DFT results

DFT (r2SCAN) gives an hcp Re bicrystal boundary of symmetric tilt type, GB plane (10-11), tilt axis [1-210] a minimum Re-Re internuclear distance of 2.60 angstrom.